MS0 gives SnNi2MnN (P4/mmm) (remark: doubtful: it includes the strain energy of another functional's geometry) an energy of mixing from Mn3SnN and Ni3SnN in the Pm-3m structure of -80.12 meV/atom.